Calculations on Ca2Zr7O16 (R-3) with DD-r²SCANH with spin-orbit coupling yield a calculated VBM–CBM gap of 6.36 eV.
With DFT-PBEsol, we obtain for Nb2RuB2 (P4/mnc) a density ρ of 8.79 g/cc, an energy relative to competing phases of 31 meV per atom and a density of states at the Fermi level of 0.58 per eV per atom.